Computed values

With PBE0-D3(BJ)/SMD//B3LYP-D4, we obtain for H3O⁺-mediated hydrolysis of the Si–N bond of the SiO_xN_y model cluster Si(OSiH3)3-NHSiH3 in water (3 further explicit waters, etchant at 1 mol/L, associative path) (remark: this method missed its lab check; the change with temperature is unreliable; ωB97M-V's Si-N barriers are far below those from measured etch rates) a log10(k_Eyring/s⁻¹) per bond at 80 °C with 1 mol/L etchant of 2.4 and a log10(k_Eyring/s⁻¹) per bond at 160 °C with 1 mol/L etchant of 2.5.
With r2SCAN+rVV10//rev-vdW-DF2, we obtain for the formation of Mo(NH2)* and H* from Mo(NH3)* on the Mo/N-terminated β-Mo2N(001) slab (remark: the same calculation in rev-vdW-DF2 missed its lab check; the barrier may be too low, as DFT didn't follow the whole path) a barrier height from the adsorbed reactant to the transition state of 0.80 eV.
Calculations on an O atom (bonded to 2 In, 1 Ga and 1 Zn; 3.40 Å from the defect) at an O vacancy (charge +2; the missing O was bonded to 2 Ga and 1 Zn; nearest metals Ga at 2.3 Å, Zn at 2.6 Å, Ga at 3.0 Å, Ga at 3.4 Å and Zn at 3.4 Å) in amorphous InGaZnO4 with HSE06 on r2SCAN geometries (remark: such values missed their lab check; a learned potential made the glass) yield a ¹⁷O quadrupolar coupling constant C_Q of -3.64 MHz.
With r2SCAN, we obtain for S substituting for Co at the Σ11 (113)[1-10] symmetric tilt grain boundary in fluorite CoSi2 (substituting on the most open Co site, one solute atom per 0.94 nm²) (remark: not checked against measurements; the solute relaxes over 1 Å off that site) a bulk-to-segregation-site energy difference for the solute, substitutional in bulk CoSi2 as reference (negative = exothermic segregation) of -0.39 eV.
Calculations on the reaction Al(CH3CH(CH3)O)(N(CH3)2)2* → Al(N(CH3)2)2* + CH3CH(CH3)O* on Al-terminated γ-TiAl(110) with RPBE//rev-vdW-DF2 (remark: this method puts whole depositions too far uphill) yield a ΔE_rxn (species adsorbed separately) of -0.18 eV.
With r2SCAN on r2SCAN+rVV10 geometries, we obtain for the reaction Si-CH3 + NH3 → Si-NH2 + CH4 of one molecule with one Si-CH3 bond in amorphous SiCN:H dielectric whose H atomic fraction is 39% (represented by Si36N22C28H54) (at the bond with the lowest transition state found) (remark: barely checked against measurements; the glass is a bond-switching model; probably about 0.2 eV too low, to judge by coupled cluster on molecules) a barrier to reaction from the molecule's energetically most favourable state beside the bond of 1.84 eV.
Calculations on a tin substitutional on carbon in 4H-silicon carbide (P6_3mc, hexagonal) (4H polytype, hexagonal (h) C site, neutral, 1e20 defects/cm³) with HSE06 (partly with r2SCAN force constants) + T-matrix and Boltzmann transport (remark: the same calculation in r2SCAN missed its lab check; from a small supercell, whose images affect the defect strongly) yield a mode-averaged phonon-defect scattering rate at ν = 2 THz of 2.0 ns⁻¹, a mode-averaged phonon-defect scattering rate at ν = 3 THz of 31 ns⁻¹, a mode-averaged phonon-defect scattering rate at ν = 4 THz of 760 ns⁻¹, a mode-averaged phonon-defect scattering rate at ν = 6 THz of 68 ns⁻¹, a mode-averaged phonon-defect scattering rate at ν = 8 THz of 130 ns⁻¹ and a mode-averaged phonon-defect scattering rate at ν = 12 THz of 120 ns⁻¹.
Calculations on a homonuclear pair of neutral palladium atoms in isolation (lowest electronic state found, the interaction energy over the bare nuclei's repulsion) with scalar-relativistic r2SCAN (remark: not checked against measurements) yield a Coulomb screening function at an internuclear distance of 0.8 Å of 0.0150, a Coulomb screening function at an internuclear distance of 0.9 Å of 0.0101, a Coulomb screening function at an internuclear distance of 1 Å of 0.00696, a Coulomb screening function at an internuclear distance of 1.1 Å of 0.00489, a Coulomb screening function at an internuclear distance of 1.2 Å of 0.00341 and a Coulomb screening function at an internuclear distance of 1.3 Å of 0.00236.